- Co$_2$Zr$_2$TaN$_5$ (Cm): r2SCAN+rVV10 ΔE$_f$ -1.16 eV/atom
- Li$_2$C$_2$ (Immm): diffusion Monte Carlo on cohesion (with LDA's fixed nodes) DMC atomization energy per atom 4.73 eV/atom
- V$_8$Si$_3$O$_{16}$ (P$\bar{4}$m2): r2SCAN+U largest altermagnetic splitting between spin-up and spin-down bands 0.27 eV, mean altermagnetic band splitting 0.044 eV, energy by which the lowest altermagnetic ordering is favored over its best non-AM competitor 2.2 meV per magnetic atom
- Ta2NO7 (Pm): r2SCAN+rVV10 ΔE$_f$ -2.06 eV/atom
- RuCrO₅ (No. 62): r2SCAN+rVV10 ΔE$_f$ -1.48 eV/atom
- ReB$_2$ (P6$_3$/mmc): DFT-r2SCAN calculated band gap 0.00 eV
- Ba$_4$Tc$_3$O$_{12}$ (R$\bar{3}$m): DFT-r2SCAN (remark: the magnetic order is undecided) net spin moment 0.00 Bohr magnetons per atom
- NH4CrI3 (Cc): r2SCAN+rVV10 net spin moment 0.00 Bohr magnetons per atom
- Sn$_3$S$_5$ (P$\bar{1}$): r2SCAN+rVV10 ΔE$_f$ -0.45 eV/atom
- YMoO$_3$ (Pnma): DFT-HSE06 ΔE$_f$ -2.68 eV/atom
- GeTcO$_4$ (I4$_1$md): DFT-HSE06 HSE06 mean altermagnetic band splitting 0.175 eV
- Mg$_2$Ni$_6$Ga$_5$ (Pm$\bar{3}$): DFT-r2SCAN volume 13.1 Å³/atom
- WRh3As5 (P-4c2): r2SCAN+rVV10 volume 16.7 Å³/atom
- Sc2Mn3Si (P63/mmc): DFT-r2SCAN theoretical density 4.86 g/cm^3, E$_{compound}$ − E$_{competing}$ phases 39 meV/atom, energy of cohesion 4.11 eV/atom, N(E$_F$) 0.73 per eV per atom
- Mn$_3$CrO$_6$ (Ia$\bar{3}$): r2SCAN+U volume 10.4 Å³/atom
- LiV2F6 (P321): r2SCAN+U volume 11.2 Å³/atom